Computed values

compound & space group & method & harmonic average of the effective mass of holes over crystal directions [m0] \\
\hline
triclinic C$_{15}$H$_{26}$O$_3$S & P1 & rVV10 & 4.499 \\
YNiSb & F-43m & DFT-r2SCAN & 0.225 \\